Within PBEsol+DMFT, tetragonal FeCoAl2 intermetallic [P4/mmm, #123] (ordered P4/mmm structure with 33% unlike-atom pairs) is found to have a largest lasting moment of a d shell in the paramagnet of 0.478 μB, a largest instantaneous moment of a d shell of 1.671 μB and a mass enhancement of the quasiparticles of 1.574.

Within PBEsol+DMFT, monoclinic Ti3B2O [C2/m, #12] is found to have a largest lasting moment of a d shell in the paramagnet of 0.000 μB, a largest instantaneous moment of a d shell of 1.499 μB and a mass enhancement of the quasiparticles of 1.089.

Hg2CuTi-type Mn2CoGe (under uniaxial strain of +3.6% in the [110] direction) was studied in PBEsol+DMFT, where its largest lasting moment of a d shell in the paramagnet equals 2.799 μB and its largest instantaneous moment of a d shell equals 3.121 μB.

Within PBEsol+DMFT, Fe8Cd [I4/mmm] is found to have a largest lasting moment of a d shell in the paramagnet of 2.144 μB and a largest instantaneous moment of a d shell of 2.540 μB.